DFT results

We ran r2SCAN on a two-dimensional crystal of HfTe₂ (hafnium ditelluride) and found that its work function is 4.76 eV.